Calculated properties

| Compound | Space group | System | Method | VBM depth below vacuum [eV] |
|---|---|---|---|---|
| (112̄0) KYO₂ surface | P6₃/mmc, No. 194 | t_film = 5.1 Å | PBEsol | 2.99 |
| (010) beta-NaFeO2-type zinc germanium nitride surface | - | t_film = 12.8 Å | HSE06 | 6.84 |